DFT results

transition-state theory on r2SCAN+rVV10 predicts that the reaction [CH3O3S]* + MoO2Cl2 → Cl* + [CH3O3S]MoO2Cl* at a full inhibitor layer of methanesulfonic acid (bound by MeSO3H → CH3SO3* + ½ H2; 5.9 per nm²) on clean (110) surface of molybdenum (surface cell area 1.54 nm², p = 10 Pa) (remark: not checked against measurements; a product has no bond to the surface, and might desorb; the product can fall back, so it assumes a further step that takes 1 s; the top may be a constrained point on the way into the layer; with estimated vibrations) has a log10 of the net rate per site in s⁻¹, ignoring competing reactions (250 °C) of -12.4, a log10 of the net rate per site in s⁻¹, ignoring competing reactions (400 °C) of -12.8 and a log10 of the net rate per site in s⁻¹, ignoring competing reactions (550 °C) of -13.0.
transition-state theory on rev-vdW-DF2//r2SCAN+rVV10 predicts that the reaction O-[C3H9Si]* + Ru(EtCp)2 → O-Ru(EtCp)* + [C3H9Si]EtCp (Ru(EtCp)2 = bis(ethylcyclopentadienyl)ruthenium) at a full inhibitor layer of (dimethylamino)trimethylsilane (bound by SiMe3(NMe2) + H* → SiC3H9* + C2H7N; 2.5 per nm²), less one molecule per cell, on amorphous HfO2 with 6.7 OH per nm² (1.19 nm² cell, gas at 10 Pa) (remark: not checked against measurements; a higher saddle may lie on the way; an unconfirmed saddle; one patch of a glass that a learned potential made; with estimated vibrations) has a log10 of the net rate per site in s⁻¹, ignoring competing reactions (150 °C) of -41.6, a log10 of the net rate per site in s⁻¹, ignoring competing reactions (250 °C) of -34.0 and a log10 of the net rate per site in s⁻¹, ignoring competing reactions (350 °C) of -28.8.
transition-state theory on rev-vdW-DF2//r2SCAN+rVV10 predicts that the reaction C6H17N2Si* + H2 → SiMe2(NMe2)2 + H* at a full inhibitor layer of bis(dimethylamino)dimethylsilane (bound by SiMe2(NMe2)2 → SiC6H17N2* + ½ H2; 1.9 per nm²) on clean (0001) surface of ruthenium (surface cell area 1.57 nm², p = 10 Pa) (remark: r2SCAN+rVV10 missed its lab check on layers' densities and losses; the loss may only thin the layer; the reference surface relaxed to a lower form) has a log10 of the net rate per site in s⁻¹, ignoring competing reactions (150 °C) of -0.9, a log10 of the net rate per site in s⁻¹, ignoring competing reactions (250 °C) of -0.1, a log10 of the net rate per site in s⁻¹, ignoring competing reactions (350 °C) of 0.4 and a log10 of the net rate per site in s⁻¹, ignoring competing reactions (450 °C) of 0.9.
transition-state theory on rev-vdW-DF2//r2SCAN+rVV10 gives the reaction pyridine → C5H4N* + H* (by C-H scission) on Cu$_{2}$O(100) slab with 5.6 bridge-bonded OH per nm² (native Cu oxide model) (surface cell area 1.43 nm², p = 10 Pa) (remark: this method missed its lab check on sticking probabilities; a by-product's leaving isn't counted; the product can fall back, so it assumes a further step that takes 1 s) a log10 of the net rate per site in s⁻¹, ignoring competing reactions (150 °C) of -10.3, a log10 of the net rate per site in s⁻¹, ignoring competing reactions (250 °C) of -9.6, a log10 of the net rate per site in s⁻¹, ignoring competing reactions (350 °C) of -9.9 and a log10 of the net rate per site in s⁻¹, ignoring competing reactions (450 °C) of -10.2.
transition-state theory on optB88-vdW//r2SCAN+rVV10 gives the reaction C3H9Si* + H2O → C3H10Si + OH* at a full inhibitor layer of chlorotrimethylsilane (bound by SiMe3Cl → SiC3H9* + Cl*; 2.0 per nm²) on clean (110) surface of tungsten (surface cell area 1.48 nm², p = 10 Pa) (remark: r2SCAN+rVV10 missed its lab check on layers' densities and losses; includes a rearrangement of the surface; the adsorbed product is no minimum; the products lie above the transition state) a log10 of the net rate per site in s⁻¹, ignoring competing reactions (150 °C) of -3.1, a log10 of the net rate per site in s⁻¹, ignoring competing reactions (250 °C) of 1.1, a log10 of the net rate per site in s⁻¹, ignoring competing reactions (350 °C) of 2.7 and a log10 of the net rate per site in s⁻¹, ignoring competing reactions (450 °C) of 2.6.
transition-state theory on r2SCAN+rVV10 predicts that the reaction RuO4 → RuO3* + O* at a full inhibitor layer of thiophene (bound by thiophene → C4H3S* + ½ H2; 3.9 per nm²), less one molecule per cell, on TiN(100) (clean surface) (surface cell area 1.78 nm², p = 10 Pa) (remark: not checked against measurements; an unconfirmed saddle; its electronic state is in doubt; other bonds change too; with estimated vibrations) has a log10 of the net rate per site in s⁻¹, ignoring competing reactions (150 °C) of 4.3, a log10 of the net rate per site in s⁻¹, ignoring competing reactions (250 °C) of 4.3 and a log10 of the net rate per site in s⁻¹, ignoring competing reactions (350 °C) of 4.2.
transition-state theory on optB88-vdW//r2SCAN+rVV10 gives the reaction N-H* + HfCpCl3 → N-Hf(C5H5)Cl2* + HCl (HfCpCl3 = trichloro(cyclopentadienyl)hafnium) at a full inhibitor layer of acetic acid (bound by AcOH + NH2* → C2H3O2* + NH3; 4.3 per nm²), less one molecule per cell, on non-crystalline Si$_{3}$N$_{4}$ with 4.3 surface NH$_{2}$ and 4.3 surface NH per square nanometer (surface cell area 1.16 nm², p = 10 Pa) (remark: not checked against measurements; its edge-sharing tetrahedra may be unusually reactive; one patch of a glass that a learned potential made; the slab has a lower form; with estimated vibrations) a log10 of the net rate per site in s⁻¹, ignoring competing reactions (150 °C) of -8.1, a log10 of the net rate per site in s⁻¹, ignoring competing reactions (250 °C) of -5.2 and a log10 of the net rate per site in s⁻¹, ignoring competing reactions (350 °C) of -4.8.
transition-state theory on rev-vdW-DF2//r2SCAN+rVV10 predicts that the reaction Co(CO)3(NO) → Co(CO)2(NO)* + CO* on bare Cu(111) (0.88 nm² cell, gas at 10 Pa) (remark: this method missed its lab check on sticking probabilities; the product can fall back, so it assumes a further step that takes 1 s) has a log10 of the net rate per site in s⁻¹, ignoring competing reactions (150 °C) of 0.4, a log10 of the net rate per site in s⁻¹, ignoring competing reactions (250 °C) of -2.2, a log10 of the net rate per site in s⁻¹, ignoring competing reactions (350 °C) of -3.9 and a log10 of the net rate per site in s⁻¹, ignoring competing reactions (450 °C) of -5.1.
transition-state theory on rev-vdW-DF2//r2SCAN+rVV10 gives the reaction O-H* + Hf(MeCp)2Me2 → O-Hf(MeCp)2Me* + CH4 (Hf(MeCp)2Me2 = dimethylbis(methylcyclopentadienyl)hafnium) on hydroxylated m-ZrO$_{2}$($\bar{1}$11) surface (4.5 bridging OH/nm²) (surface cell area 1.33 nm², p = 10 Pa) (remark: this method missed its lab check on sticking probabilities; a lower path may exist) a log10 of the net rate per site in s⁻¹, ignoring competing reactions (150 °C) of 2.6, a log10 of the net rate per site in s⁻¹, ignoring competing reactions (250 °C) of 1.7, a log10 of the net rate per site in s⁻¹, ignoring competing reactions (350 °C) of 1.0 and a log10 of the net rate per site in s⁻¹, ignoring competing reactions (450 °C) of 0.6.
transition-state theory on r2SCAN+rVV10 gives the reaction O-H* + Ta(NtBu)(NMe2)3 → O-Ta(NtBu)(NMe2)2* + HNMe2 (Ta(NtBu)(NMe2)3 = (tert-butylimido)tris(dimethylamido)tantalum) at a full inhibitor layer of (dimethylamino)trimethylsilane (bound by SiMe3(NMe2) + H* → SiC3H9* + C2H7N; 0.7 per nm²) on methylated amorphous SiO$_{2}$ with 2.8 × 10¹⁴ Si-CH$_{3}$/cm² and 1.4 × 10¹⁴ OH/cm² (SiOCH model) (surface cell area 1.45 nm², p = 10 Pa) (remark: not checked against measurements; one patch of a glass that a learned potential made; the slab may have a lower form; with estimated vibrations) a log10 of the net rate per site in s⁻¹, ignoring competing reactions (150 °C) of -0.1, a log10 of the net rate per site in s⁻¹, ignoring competing reactions (250 °C) of -0.7 and a log10 of the net rate per site in s⁻¹, ignoring competing reactions (350 °C) of -1.1.
transition-state theory on r2SCAN+rVV10 predicts that the reaction MoCl5 → MoCl4* + Cl* at a full inhibitor layer of aniline (bound by aniline + OH* → C6H6N* + H2O; 4.5 per nm²) on amorphous Al2O3 with 7.2 OH per nm² (1.11 nm² cell, gas at 10 Pa) (remark: not checked against measurements; a structure isn't fully relaxed; from a constrained structure, not a true saddle; one patch of a glass that a learned potential made; the final products' energy is unknown; the slab has a lower form; with estimated vibrations) has a log10 of the net rate per site in s⁻¹, ignoring competing reactions (250 °C) of -31.3, a log10 of the net rate per site in s⁻¹, ignoring competing reactions (400 °C) of -24.9 and a log10 of the net rate per site in s⁻¹, ignoring competing reactions (550 °C) of -20.8.
transition-state theory on rev-vdW-DF2//r2SCAN+rVV10 gives the reaction Hf(NMe2)4 → Hf(NMe2)3* + NMe2* (Hf(NMe2)4 = tetrakis(dimethylamido)hafnium) at a full inhibitor layer of acetylacetone (enol) (bound by Hacac → C5H7O2* + H*; 2.6 per nm²) on clean (001) surface of C54-type TiSi$_{2}$ (surface cell area 1.57 nm², p = 10 Pa) (remark: not checked against measurements; no saddle was found; the product can fall back, so it assumes a further step that takes 1 s; the products lie above the transition state; the slab has a lower form; with estimated vibrations) a log10 of the net rate per site in s⁻¹, ignoring competing reactions (150 °C) of -48.4, a log10 of the net rate per site in s⁻¹, ignoring competing reactions (250 °C) of -42.8 and a log10 of the net rate per site in s⁻¹, ignoring competing reactions (350 °C) of -38.9.
transition-state theory on HSE06-D3(BJ)//r2SCAN+rVV10 gives the reaction O-H* + MoO2Cl2 → O-MoOCl2(OH)* on (0001) face of 4H-SiC with a single OH on every outermost silicon (surface cell area 0.98 nm², p = 10 Pa) (remark: r2SCAN+rVV10 missed its lab check on sticking probabilities; a higher saddle may lie on the way; a lower path may exist; an unconfirmed saddle; on the hexagonally stacked one of this polytype's two terraces; the product can fall back, so it assumes a further step that takes 1 s; with estimated vibrations) a log10 of the net rate per site in s⁻¹, ignoring competing reactions (150 °C) of -15.4, a log10 of the net rate per site in s⁻¹, ignoring competing reactions (250 °C) of -12.9, a log10 of the net rate per site in s⁻¹, ignoring competing reactions (350 °C) of -12.5 and a log10 of the net rate per site in s⁻¹, ignoring competing reactions (450 °C) of -12.9.
transition-state theory on r2SCAN+rVV10 predicts that the reaction [C5H14NSi]* + HfCl4 → Cl* + [C5H14NSi]HfCl3* at a full inhibitor layer of (dimethylamino)trimethylsilane (bound by SiMe3(NMe2) → SiC5H14N* + ½ H2; 1.8 per nm²) on bare Pt(111) (1.67 nm² cell, gas at 10 Pa) (remark: not checked against measurements; from a constrained structure, not a true saddle; the product can fall back, so it assumes a further step that takes 1 s; the top may be a constrained point on the way into the layer; with estimated vibrations) has a log10 of the net rate per site in s⁻¹, ignoring competing reactions (150 °C) of 0.1, a log10 of the net rate per site in s⁻¹, ignoring competing reactions (250 °C) of -2.2 and a log10 of the net rate per site in s⁻¹, ignoring competing reactions (350 °C) of -3.8.
transition-state theory on r2SCAN+rVV10 gives the reaction O-H* + Si(nPr)(OMe)3 → O-Si(nPr)(OMe)2* + MeOH (Si(nPr)(OMe)3 = trimethoxy(propyl)silane) on model native oxide of W: a-WO$_{3}$, 4.1 OH nm⁻² (surface cell area 1.46 nm², p = 10 Pa) (remark: this method missed its lab check on sticking probabilities; a higher saddle may lie on the way; an upper limit; no saddle was found; one patch of a glass that a learned potential made) a log10 of the net rate per site in s⁻¹, ignoring competing reactions (150 °C) of 4.3, a log10 of the net rate per site in s⁻¹, ignoring competing reactions (250 °C) of 4.3, a log10 of the net rate per site in s⁻¹, ignoring competing reactions (350 °C) of 4.2 and a log10 of the net rate per site in s⁻¹, ignoring competing reactions (450 °C) of 4.2.
transition-state theory on r2SCAN+rVV10 gives the reaction [C4H9S]* + MoO2Cl2 → Cl* + [C4H9S]MoO2Cl at a full inhibitor layer of butanethiol (bound by BuSH → C4H9S* + ½ H2; 6.1 per nm²) on clean (0001) surface of cobalt (surface cell area 1.47 nm², p = 10 Pa) (remark: not checked against measurements; from a constrained structure, not a true saddle; the separated products may be too high; the top may be a constrained point on the way into the layer; with estimated vibrations) a log10 of the net rate per site in s⁻¹, ignoring competing reactions (250 °C) of -19.2, a log10 of the net rate per site in s⁻¹, ignoring competing reactions (400 °C) of -15.1 and a log10 of the net rate per site in s⁻¹, ignoring competing reactions (550 °C) of -12.4.